1. SiSe2 in P-3m1, -1% uniaxial strain along [11-20]: rev-vdW-DF2 E_strained − E_unstrained 1.052 meV/atom, uniaxial stress σ (positive in tension) -1.508 GPa
2. CaAt2 in P-3m1, No. 164, biaxially strained by +1% in the (0001) plane: PET-MAD-S 1.6+D3(BJ) (machine-learned potential) E_strained − E_unstrained 0.655 meV/atom, ⟨σ_∥⟩ (tension positive) 0.240 GPa
3. copper manganese oxide CuMnO2 in P-1, No. 2, biaxially strained by +2% in the (001) plane: SevenNet-0 (machine-learned potential) E_strained − E_unstrained 4.080 meV/atom, ⟨σ_∥⟩ (tension positive) 2.587 GPa
4. hafnium selenide HfSe3 in P21/m, No. 11, ε_[010] = +1.5%, uniaxial: r2SCAN+D3(BJ) E_strained − E_unstrained 2.131 meV/atom, uniaxial stress σ (positive in tension) 1.963 GPa
5. zirconium tantalum silicide Zr5TaSi4 in P4/m, No. 83, biaxially strained by +2.4% in the (001) plane: PET-OMAD-S (machine-learned potential) E_strained − E_unstrained 13.92 meV/atom, ⟨σ_∥⟩ (tension positive) 5.170 GPa
6. Nb9AsO25 in P4/n, No. 85, ε_[110] = -1.5%, uniaxial: PET-MAD-S 1.6 (machine-learned potential) E_strained − E_unstrained 1.922 meV/atom, uniaxial stress σ (positive in tension) -2.957 GPa
7. VTl2SCl5 in I4mm, No. 107, biaxially strained by +3% in the (001) plane: PET-OMat-S (machine-learned potential) E_strained − E_unstrained 2.334 meV/atom, ⟨σ_∥⟩ (tension positive) 0.434 GPa
8. Sc-Ir-Ni-Zn compound Sc4IrNi2Zn in R-3m, No. 166, ε_[1-100] = -1%, uniaxial: MACE-MPA-0 (machine-learned potential) E_strained − E_unstrained 0.668 meV/atom, uniaxial stress σ (positive in tension) -1.276 GPa
9. La4N2O3 in C2/m, No. 12, biaxially strained by +1.6% in the (001) plane: DFT-r2SCAN E_strained − E_unstrained 3.969 meV/atom, ⟨σ_∥⟩ (tension positive) 2.166 GPa
10. Zn3SeTe2 in C222, +0.75% biaxial strain in the (001) plane: Stillinger-Weber (force field) (remark: doubtful: it relaxed to a cell whose proportions differ from the given one's by over 8%) E_strained − E_unstrained 0.631 meV/atom, ⟨σ_∥⟩ (tension positive) 0.540 GPa
11. SrMgSi in Pnma, +2% uniaxial strain along [100]: DFT-r2SCAN E_strained − E_unstrained 2.923 meV/atom, uniaxial stress σ (positive in tension) 1.863 GPa
12. calcium hafnium sulfide Ca6HfS8 in Fm-3m, No. 225, +3% [111] uniaxial strain, lateral dimensions fixed: MACE-MPA-0 (machine-learned potential) E_strained − E_unstrained 5.944 meV/atom, uniaxial stress σ (positive in tension) 2.564 GPa
13. wurtzite ZnTe in P63mc, +1% uniaxial strain along [11-20]: Stillinger-Weber (force field) E_strained − E_unstrained 0.499 meV/atom, uniaxial stress σ (positive in tension) 0.579 GPa
14. SrCaMg2Zn2Ge4 in C222, -2% uniaxial strain along [001]: DFT-r2SCAN E_strained − E_unstrained 2.191 meV/atom, uniaxial stress σ (positive in tension) -1.569 GPa
15. stannite-type SnHgCu2Te4, ε_[001] = +1.2%, uniaxial: DFT-r2SCAN E_strained − E_unstrained 0.452 meV/atom, uniaxial stress σ (positive in tension) 0.441 GPa
16. Sc4N2Te3 in Pnma, No. 62, ε_[100] = -1.5%, uniaxial: PET-MAD-S 1.6 (machine-learned potential) E_strained − E_unstrained 1.495 meV/atom, uniaxial stress σ (positive in tension) -1.406 GPa
17. Cu4HfZrSe6 in Pm, +1.6% uniaxial strain along [010], other dimensions held: rev-vdW-DF2 E_strained − E_unstrained 1.864 meV/atom, uniaxial stress σ (positive in tension) 1.811 GPa
18. V2MgO2F8 in C2/m, No. 12, biaxially strained by -2% in the (001) plane: r2SCAN+D3(BJ) E_strained − E_unstrained 3.722 meV/atom, ⟨σ_∥⟩ (tension positive) -1.835 GPa
19. lithium tantalum oxide LiTaO3 in R-3c, No. 167, +4.5% shear deformation between [0001] and [1-100]: DFT-r2SCAN E_strained − E_unstrained 8.195 meV/atom, σ_shear 5.473 GPa
20. chalcopyrite InCuTe2, biaxially strained by +1% in the (001) plane: DFT-PBEsol E_strained − E_unstrained 1.013 meV/atom, ⟨σ_∥⟩ (tension positive) 0.562 GPa
21. Co-Pt-Ni compound CoPt2Ni5 in I4/mmm, No. 139, ε_[001] = -1.5%, uniaxial: EAM (force field) E_strained − E_unstrained 0.510 meV/atom, uniaxial stress σ (positive in tension) -0.897 GPa
22. Ti-Pt-Bi compound Ti3Pt4Bi4 in I-42m, No. 121, biaxially strained by -1% in the (100) plane: DFT-r2SCAN E_strained − E_unstrained 1.993 meV/atom, ⟨σ_∥⟩ (tension positive) -1.330 GPa
23. Cd4HgZnTe6 in P3m1, +1% uniaxial strain along [0001]: Stillinger-Weber (force field) E_strained − E_unstrained 0.575 meV/atom, uniaxial stress σ (positive in tension) 0.562 GPa
24. SbGa3Se4Te2 in Cm, No. 8, ε_[100] = +1.6%, uniaxial: DFT-PBEsol E_strained − E_unstrained 0.936 meV/atom, uniaxial stress σ (positive in tension) 0.714 GPa
25. C14 Cr2Ti in P63/mmc, No. 194, biaxially strained by -0.75% in the (10-10) plane: CHGNet 0.3.0 (machine-learned potential) E_strained − E_unstrained 0.952 meV/atom, ⟨σ_∥⟩ (tension positive) -1.442 GPa
26. La2AsPO8 in I-4, No. 82, +2% [100] uniaxial strain, lateral dimensions fixed: DFT-r2SCAN E_strained − E_unstrained 3.088 meV/atom, uniaxial stress σ (positive in tension) 4.178 GPa
27. Ta-V-Rh compound TaV5Rh2 in P-4m2, No. 115, (001) biaxial strain, ε_∥ = +2%, ε_⊥ = 0: PET-OMAD-S (machine-learned potential) E_strained − E_unstrained 16.88 meV/atom, ⟨σ_∥⟩ (tension positive) 9.391 GPa
28. Cu-Au-Sn compound CuAuSn in I4/mmm, No. 139, ε_[100] = +3.6%, uniaxial: SevenNet-l3i5 (machine-learned potential) E_strained − E_unstrained 4.285 meV/atom, uniaxial stress σ (positive in tension) 2.056 GPa
29. Cr-Co compound Cr8Co in I4/mmm, No. 139, ε_[100] = +1.2%, uniaxial: MEAM (force field) E_strained − E_unstrained 1.121 meV/atom, uniaxial stress σ (positive in tension) 2.496 GPa
30. CdPb6STe6 in R3m, No. 160, biaxially strained by -1% in the (0001) plane: GFN1-xTB (tight binding) E_strained − E_unstrained 1.068 meV/atom, ⟨σ_∥⟩ (tension positive) -0.658 GPa
31. Hf2CS MAX phase in P63/mmc, -3% biaxial strain in the (0001) plane: PET-OMAD-S (machine-learned potential) E_strained − E_unstrained 28.40 meV/atom, ⟨σ_∥⟩ (tension positive) -10.78 GPa
32. SiO2 in Ia-3d, No. 230, biaxially strained by +1.5% in the (111) plane: DFT-r2SCAN E_strained − E_unstrained 3.459 meV/atom, ⟨σ_∥⟩ (tension positive) 2.235 GPa